DFT results

formula, symmetry, theory, heat of formation [eV atom⁻¹], experiment
Mn2FeGa, P4/mmm, DFT (r2SCAN), -0.1, -
monoclinic Au3Zn2In2, C2/m, DFT (r2SCAN), -0.2, -
orthorhombic CaMg7Cu5, Imm2, DFT (r2SCAN), -0.1, -
orthorhombic LaRh5, Imma, DFT (r2SCAN), -0.3, -
YScOSe2, P4/nmm, DFT (r2SCAN), -2.6, -
paramontroseite VO2, Pnma, r2SCAN+U, -2.4, "V2O4 (α, P21/c): formation enthalpy = -341.1 kcal/mol (298 K)"
orthorhombic BaEuAl4O8, Imm2, DFT (r2SCAN), -3.3, -
monoclinic Y2PdSi2, C2/m, DFT (r2SCAN), -1.0, -
triclinic CH6Br3CaP, P1, r2SCAN+rVV10, -0.8, -
Ca5Bi2As2, Cmce, r2SCAN+rVV10, -1.2, -
tetragonal Ti2MnIr, P4/mmm, DFT (r2SCAN), -0.7, -
monoclinic RbCeScCl6, C2/c, r2SCAN+U, -2.4, -
triclinic Cr2Ni5Ir2, P-1, DFT (r2SCAN), 0.0, -
orthorhombic Gd3MoO7, P2_12_12_1, r2SCAN+U, -3.3, -
triclinic C34H28S2, P-1, r2SCAN+rVV10, 0.0, -
tetragonal YRhIrGe2, P4/nmm, DFT (r2SCAN), -0.9, -
Ni3TiS4, P-43m, DFT (r2SCAN), -0.7, -
RuAgZn2, P4/mmm, DFT (r2SCAN), -0.1, -
tetragonal MgMn2Au9, P4/mmm, DFT (r2SCAN), -0.3, -
hexagonal LaNi2Rh3, P6/mmm, DFT (r2SCAN), -0.4, -
cubic TiV2W, F-43m, DFT (r2SCAN), 0.0, -
tetragonal Ag3Zn12Al, P4/mmm, DFT (r2SCAN), 0.0, -
tetragonal Sr2Pd4SbAs3, P-4m2, DFT (r2SCAN), -0.8, -
monoclinic AgPb2IBr4, C2/m, r2SCAN+rVV10, -0.8, -
MgGa5, Cmmm, DFT (r2SCAN), 0.0, -
tetragonal MgFe2P2, I4/mmm, DFT (r2SCAN), -0.4, -
tetragonal CaCo2C2, I4/mmm, DFT (r2SCAN), 0.0, -
monoclinic TaPd5, C2/m, DFT (r2SCAN), -0.3, -
orthorhombic Ti13Si3, Pmm2, DFT (r2SCAN), -0.3, -
monoclinic Ca3UHf2N6, C2/m, DFT (r2SCAN), -1.7, -
triclinic CuNi2(PO4)2, P-1, r2SCAN+U, -1.9, -
hexagonal Y3NiAl3Ge2, P-62m, DFT (r2SCAN), -0.8, -